DFT results

| Formula | System | Theory | ⁷⁵As nuclear quadrupole coupling constant [MHz] | net spin within the atom's Voronoi cell [electrons] |
|---|---|---|---|---|
| GaAs | H–N defect pair (H_{i}–N_{As}), charge 0, spin 1/2, about C3v symmetry, nucleus: As with 4 Ga at 2.43 to 2.45 Å, 2.43 Å from the atom with the most spin, mean of 3 alike | DD-PBE0 on HSE06 geometries | 8.86 | 0.050 |